Calculated properties

Lu3TlC (space group #221), Sr_Lu, 1 of 24 replaced by r2SCAN meta-GGA -> density of states within about 0.4 eV of the Fermi level 0.297 states/eV per atom